Computed values

Al2GaSb3 (P3m1), neutral gallium-site vacancy (site 2 of 2), 36-site supercell | GGA-PBEsol | calculated occupied-unoccupied gap 0.000 eV
VTiP4O14 (P1), neutral interstitial oxygen, 40-site supercell | PBE0 | calculated occupied-unoccupied gap 3.659 eV | M_tot per cell 2 μB | highest spin moment of any atom 0.806 μB
SnCu4P10 (R3m), germanium-on-phosphorus substitution (site 4 of 4), x_Ge = 10% | GGA-PBE | calculated occupied-unoccupied gap 0.000 eV
SnGe7 (P3m1), bismuth-on-tin substitution, 1/4 substitution | GGA-PBE | calculated occupied-unoccupied gap 0.000 eV
Al3PAsSb (P3m1), selenium-on-phosphorus substitution, 1/4 substitution | HSE06 hybrid DFT | calculated occupied-unoccupied gap 0.000 eV
GaAl3P3As (Pmm2), neutral As-on-P antisite (site 1 of 3), 32-atom cell | HSE06@PBE | calculated occupied-unoccupied gap 2.099 eV
PtSnHfSe6 (P3m1), neutral tin-site vacancy, 36-site supercell | HSE06 hybrid DFT (remark: doubtful: the moment doesn't fit the electron count, so bands are partly filled on this k-mesh) | calculated occupied-unoccupied gap 0.000 eV | M_tot per cell 3.5 μB | highest spin moment of any atom 0.379 μB
CuPt-ordered InGaAs2 (R3m), Sn substituting for Ga, under +0.8% of biaxial strain in the (0001) plane ({111} on the underlying cubic axes), 1 in 7 | AM05 | calculated occupied-unoccupied gap 0.000 eV
GaSc4YN6 (P2/m), zirconium-on-scandium substitution (site 1 of 2), x_Zr = 12.5% | GGA-PBEsol | calculated occupied-unoccupied gap 0.000 eV
B20 cobalt monosilicide (P2_13) | DFT-LDA | calculated occupied-unoccupied gap 0.000 eV
InGa3Se4 (P3m1), neutral In vacancy, under -1% of biaxial strain in the (0001) plane, 32-atom cell | DFT-LDA (remark: doubtful: the moment doesn't fit the electron count, so bands are partly filled on this k-mesh) | calculated occupied-unoccupied gap 0.000 eV
Al2Ga3InN6 (Cm), manganese-on-aluminum substitution (site 1 of 2), x_Mn = 25% | optB88-vdW | calculated occupied-unoccupied gap 0.020 eV